Pb2Hf2ZrO8 (C2/m)
functional: MGGAC
hole effective mass (harmonic mean over directions): 0.757 m_0
median of the optical transition energies: 7.626 eV

NaCd₄Bi₃ (P4/mmm, No. 123)
functional: DFT (r2SCAN)
calculated electronic band gap: 0.00 eV

CoRh₂Se₄ (C2/m, No. 12), +1.8% shear strain between [001] and [010]
functional: DFT-PBEsol
magnetic moment: 0.10 μB/atom

Cs₂ZnCl₃F₂ (Amm2, No. 38), +1% uniaxial strain along [010], other dimensions held
functional: DFT (r2SCAN)
electronic density of states near the Fermi level (within about 0.2 eV): 1.022 states/eV per atom

C₆H₄F₈N₂O₆ (P1̄, No. 2)
functional: HISS
calculated electronic band gap: 7.32 eV

AuSnBi (Cm, No. 8)
functional: DFT-PBEsol
density: 10.96 g/cm3
mean nearest-neighbour distance: 2.892 Å
a-axis length: 8.139 Å
unit-cell edge length b: 4.862 Å
length of lattice vector c: 4.765 Å
conventional-cell β: 122.5 deg

Al₄B₃P₇ (Imm2, No. 44)
functional: PBE0-1/3
calculated E_g^dir: 2.882 eV

RuCuCo₂Al₄ (I4/mmm, No. 139)
functional: BLYP
electronic density of states near the Fermi level (within about 0.2 eV): 0.376 states/eV per atom

GaAl₄BAs₆ (P3m1, No. 156)
functional: PET-MAD-S 1.6 (machine-learned potential)
K_0: 73 GPa

Mg₃CdZnSeTe₄ (Cm, No. 8)
functional: DFT-PBEsol
density: 4.511 g/cm3
mean nearest-neighbour distance: 2.661 Å
a-axis length: 23.28 Å
unit-cell edge length b: 4.424 Å
length of lattice vector c: 6.231 Å
conventional-cell β: 105.5 deg

Pt₄CoCu₅ (C2/m, No. 12)
functional: EAM (force field)
modulus of rigidity (Hill average): 48.49 GPa
Hill-averaged Young's modulus: 133.4 GPa
ν_H: 0.376
longitudinal acoustic velocity (polycrystalline average): 3.967 km s⁻¹
aggregate shear-wave velocity V_S: 1.769 km s⁻¹
Debye temperature from elastic wave velocities: 256.8 K

CaO₂ (I4/mmm, No. 139), at 4 GPa
functional: DFT (LDA)
calculated E_g^dir: 2.633 eV

GaCoF₆ (R3̄, No. 148), -0.75% uniaxial strain along [0001]
functional: DFT-PBEsol
atomic volume: 11.8 Å³ per atom

ordered Si₀.₁Ge₀.₉ (I4̄m2, No. 119)
functional: GFN1-xTB (tight binding)
atomic volume: 24.1 Å³ per atom

Pb₃Sn₂Se₅ (I4/mmm, No. 139), +1% biaxial strain in the (001) plane
functional: DFT-PBEsol
calculated electronic band gap: 0.00 eV

La₂YMn₄Sn₄ (Immm, No. 71), at 6 GPa
functional: hybrid DFT (HSE06)
remark: not the ground state
atomic volume: 22.9 Å³ per atom

Rh5PtNi4 (P3m1), -3.6% uniaxial strain along [0001], other dimensions held
functional: DFT-PBEsol
remark: doubtful
mean nearest-neighbour distance: 2.467 Å
shortest Pt–neighbor distance in the first coordination shell: 2.644 Å
longest Pt bond length in the first coordination shell: 2.714 Å

ZnSiPAs (Cc, No. 9)
functional: hybrid DFT (HSE06)
effective mass of electrons: 0.33 m_0

Ca₂SbTaO₆ (R3̄, No. 148), at 6 GPa
functional: DFT (r2SCAN)
minimum optical phonon frequency ω_min at the Γ point (imaginary modes negative): -122.8 cm⁻¹

HfSi2O6 (C2)
functional: DFT-PBEsol
atomic volume: 15.5 Å³ per atom

AlInTe3 (R3m)
functional: HSE06+D3
density: 5.530 g/cm3
mean nearest-neighbour distance: 2.760 Å
a-axis length: 4.168 Å
length of lattice vector c: 31.41 Å
average distance from the Te site to its first coordination shell: 2.806 Å

LiAlO2 (Cm)
functional: RPA@r²SCAN
configurational energy (I4̄2d ordering taken as zero): 112.1 meV/atom

Rb2K2ZnBi2 (R-3m)
functional: N12
K_0: 10 GPa

Mg₄ZnSSe₄ (P1, No. 1), -3% uniaxial strain along [001]
functional: hybrid DFT (HSE06)
a-axis length: 5.896 Å
unit-cell edge length b: 7.203 Å
length of lattice vector c: 6.936 Å
density: 3.448 g/cm3
mean nearest-neighbour distance: 2.462 Å
shortest S–neighbor distance in the first coordination shell: 2.371 Å

Sr₃Ca₃As₄N₂ (P6̄2m, No. 189)
functional: DFT (r2SCAN)
density: 3.986 g/cm3
mean nearest-neighbour distance: 2.516 Å
a-axis length: 7.613 Å
length of lattice vector c: 5.900 Å
average distance from the N site to its first coordination shell: 1.870 Å

Al₃P₂As (P3m1, No. 156)
functional: r²SCAN+D3(BJ)
remark: doubtful: it includes the strain energy of another functional's geometry
formation energy per atom: -0.68 eV atom⁻¹

MnCoPt₆Ni (Fmm2, No. 42)
functional: DFT (r2SCAN)
formation energy per atom: -0.29 eV atom⁻¹

t-ZrO₂
functional: GLLB-SC
effective mass of electrons: 1.03 m_0

C₄H₆N₂S₄ (P1̄, No. 2), at 1 GPa
functional: HSE06+D3
atomic volume: 12.4 Å³ per atom

TiPtO₄ (Cmmm, No. 65)
functional: SCAN+rVV10
formation energy per atom: -2.12 eV atom⁻¹

La₄SbP₂Te (P2/m, No. 10)
functional: optB88-vdW
remark: doubtful: it includes the strain energy of another functional's geometry
formation energy per atom: -1.62 eV atom⁻¹

RbLi₃Ta₄O₁₂ (Im3̄, No. 204)
functional: SevenNet-l3i5 (machine-learned potential)
remark: without LO-TO splitting
top zone-centre optical mode: 849 cm⁻¹